- B1 lanthanum arsenide, mobile electrons: r2SCAN+SOC (remark: The undoped crystal's own electrons and holes change the coefficient by 10 μV/K or more up to 10¹⁹ per cm³ at 300 K, up to 10²⁰ at 600 K and up to 10²⁰ at 900 K, and the second set's often at heavier doping and lower temperature too. Those values hang on the overlap, and on giving electrons and holes the same relaxation time. r2SCAN can close a real gap. HSE06 gives these bands no gap) highest power factor normalised by the relaxation time at 600 K with a Seebeck coefficient of magnitude no less than 100 microvolts per K 19 ×10¹⁰ W/(m K² s), highest power factor normalised by the relaxation time at 900 K with a Seebeck coefficient of magnitude no less than 100 microvolts per K 35 ×10¹⁰ W/(m K² s)
- In2BaAs2 in P2/m: r2SCAN+SOC (remark: The undoped crystal's own electrons and holes change the coefficient by 10 μV/K or more up to 10¹⁸ per cm³ at 600 K and up to 10¹⁹ at 900 K, and the second set's often at heavier doping and lower temperature too. Those values hang on the gap, and on giving electrons and holes the same relaxation time. r2SCAN usually makes a gap too narrow. HSE06 gives these bands a gap of 0.67 eV) intrinsic Seebeck coefficient at 300 K with DOS scattering -766 uV/K, intrinsic Seebeck coefficient at 600 K with DOS scattering -411 uV/K, intrinsic Seebeck coefficient at 900 K with DOS scattering -278 uV/K
- Ru2CoBa3O9 in Cmcm: r2SCAN+U rms displacement u_rms of Ru along [100] at T = 298 K 0.060 angstrom, rms displacement of Ru along the b axis at 298 K 0.061 angstrom, Ru c-axis RMS displacement at 298 K 0.061 angstrom, rms displacement u_rms of O along [100] at T = 298 K 0.091 angstrom, rms displacement of O along the b axis at 298 K 0.089 angstrom, O c-axis RMS displacement at 298 K 0.090 angstrom
- ZnCa3ON2 in P4/mmm, at 600 kelvin: DFT (r2SCAN) lattice thermal conductivity κL in the a direction 4.4 W m⁻¹ K⁻¹, κph ∥ b 4.4 W m⁻¹ K⁻¹, lattice part of the thermal conductivity along c 4.8 W m⁻¹ K⁻¹
- WO3 in Pnma: DFT (r2SCAN) W–O nearest-neighbor distance 1.90 angstrom
- Nb2Li2SeS3 in P3m1, at 300 kelvin: DFT (r2SCAN) lattice thermal conductivity κL in the a direction 14 W m⁻¹ K⁻¹, κph ∥ b 14 W m⁻¹ K⁻¹, lattice part of the thermal conductivity along c 1.3 W m⁻¹ K⁻¹
- NaFe(SO4)F·2H2O in P21/m: r2SCAN+U H–O nearest-neighbor distance 0.98 angstrom, S–O nearest-neighbor distance 1.46 angstrom, Fe–F nearest-neighbor distance 2.00 angstrom, Na–F nearest-neighbor distance 2.26 angstrom
- V4SrBaN8 in P-31m, at 300 kelvin: DFT (r2SCAN) lattice thermal conductivity κL 5.6 W m⁻¹ K⁻¹, kL (no isotope scattering) 5.6 W m⁻¹ K⁻¹, lattice thermal conductivity at a grain size of 100 nm 3.8 W m⁻¹ K⁻¹, lattice component of thermal diffusivity 2.7 mm²/s, volumetric heat capacity at constant volume 2.04 MJ/(m³ K), specific-heat-weighted anharmonic phonon linewidth in percent of frequency 1.3
- indium titanate (In2TiO5) in Cmcm, mobile holes (h⁺): r2SCAN+SOC 300 K Seebeck coefficient when doped to 1e+18 carriers per cubic centimeter 664 uV/K, 300 K Seebeck coefficient when doped to 1e+19 carriers per cubic centimeter 466 uV/K, 300 K Seebeck coefficient when doped to 1e+20 carriers per cubic centimeter 271 uV/K, 300 K Seebeck coefficient when doped to 1e+21 carriers per cubic centimeter 106 uV/K
- ZnSeO3·H2O in P21/c: r2SCAN+rVV10 phonon free energy Fph(50 K) 128 meV atom⁻¹, phonon free energy Fph(100 K) 126 meV atom⁻¹, phonon free energy Fph(200 K) 117 meV atom⁻¹, phonon free energy Fph(298 K) 102 meV atom⁻¹, phonon free energy Fph(600 K) 24 meV atom⁻¹, phonon free energy Fph(1000 K) -128 meV atom⁻¹
- Sn2Y in Cmcm: PBEsol+SOC plasma frequency along the a axis 4.7 eV, ωp (E ∥ b) 4.4 eV, c-axis plasma frequency 5.6 eV
- SnCaBa in Pnma, at 600 kelvin: DFT (r2SCAN) intragranular κ_lat along the a axis (grain size 100 nm) 0.61 W m⁻¹ K⁻¹, κL ∥ b (within one 100 nm grain) 0.73 W m⁻¹ K⁻¹, grain-interior phonon thermal conductivity parallel to c at 100 nm grain size 0.62 W m⁻¹ K⁻¹